Calculated properties

Au$_2$CuIn [I-4m2]; r2SCAN-L (remark: doubtful: it includes the strain energy of another functional's geometry); heat of formation: -0.07 eV per atom
YCoAlGa [Cmc2$_1$]; WC (remark: doubtful: it includes the strain energy of another functional's geometry); heat of formation: -0.56 eV per atom
SbAs$_3$Se$_2$Te$_4$ [Pm]; rev-vdW-DF2; heat of formation: -0.09 eV per atom
CsNa$_2$TaSe$_4$ [I-42m]; DFT-HSE06; heat of formation: -1.18 eV per atom
CdSnZn2Te4 [Ama2]; OFR2 (remark: doubtful: it includes the strain energy of another functional's geometry); heat of formation: -0.30 eV per atom
Cu$_2$In [C2/m]; MS-B86bl (remark: doubtful: it includes the strain energy of another functional's geometry); heat of formation: 0.05 eV per atom [observed: Cu2In (η, P63/mmc): formation enthalpy = -24 kJ/mol]
Cd$_3$PbTe$_4$ [Pm-3m]; vdW-DF2; heat of formation: -0.32 eV per atom
PdZn2 [C2/m]; MACE-MPA-0 (machine-learned potential); heat of formation: -0.42 eV per atom
IrCu$_5$ [P4/mmm]; RPA@r2SCAN; heat of formation: 0.07 eV per atom
C$_7$H$_3$F$_2$N [P2$_1$/m]; PBEsol+D3(BJ); heat of formation: -0.20 eV per atom
ordered Ba$_{0.5}$Sr$_{0.5}$O [P-3m1]; DFT-r2SCAN; heat of formation: -2.80 eV per atom
Sc$_3$PtAu$_2$ [P4/mmm]; DFT-HSE06; heat of formation: -1.03 eV per atom
ZrPdAuIn [F-43m]; DFT-HSE06; heat of formation: -0.72 eV per atom
Hg$_3$SbI$_3$ [Pm]; DFT-HSE06 (remark: doubtful: it includes the strain energy of another functional's geometry); heat of formation: -0.35 eV per atom
Zn$_8$Pb [I4/mmm]; SevenNet-l3i5 (machine-learned potential); heat of formation: 0.10 eV per atom
MgGe2 [R-3m]; MS-B86bl; heat of formation: -0.04 eV per atom
NbVRu3Si2 [R3m]; PET-OMAD-S (machine-learned potential); heat of formation: -0.56 eV per atom
Bi$_2$STeH$_2$ [P-3m1]; DFT-PBEsol; heat of formation: 0.09 eV per atom
CaLaAgSSe$_2$ [Cmcm]; GAM; heat of formation: -1.20 eV per atom
In$_7$P$_4$As$_3$ [R3m], R3m configuration, 14% heteroatomic pairs; MS0; heat of formation: -0.25 eV per atom
Zr$_2$WS$_2$Se$_4$ [P3m1]; MS-PBEl (remark: doubtful: it includes the strain energy of another functional's geometry); heat of formation: -0.94 eV per atom
BaCu$_2$InS$_4$ [I-42m]; SevenNet-0 (machine-learned potential); heat of formation: -0.78 eV per atom
LiVPO$_5$ [C2/m]; DFT-PBEsol; heat of formation: -2.36 eV per atom
HgZn6S7 [R3m]; DFT-r2SCAN; heat of formation: -0.85 eV per atom
Ta$_3$W$_3$Ti$_2$ [Immm]; DFT-r2SCAN; heat of formation: -0.04 eV per atom
Pt$_4$S$_6$SeTe [P3m1]; rev-vdW-DF2; heat of formation: -0.42 eV per atom
Ta$_4$BC [P4/mbm]; PET-OMat-S (machine-learned potential); heat of formation: -0.35 eV per atom
MgHgZn$_3$Se$_5$ [Imm2]; DFT-HSE06; heat of formation: -0.85 eV per atom
LiPO$_2$ [P2$_1$/m]; TM (remark: doubtful: it includes the strain energy of another functional's geometry); heat of formation: -1.80 eV per atom
Ca2CrRh3 [R-3m]; SevenNet-0 (machine-learned potential); heat of formation: -0.30 eV per atom
Ba$_6$Cr$_3$O$_{14}$ [P3]; DFT-PBEsol; heat of formation: -2.53 eV per atom
calcium orthostannate (Ca$_2$SnO$_4$) [Pnma]; DFT-PBEsol; heat of formation: -2.48 eV per atom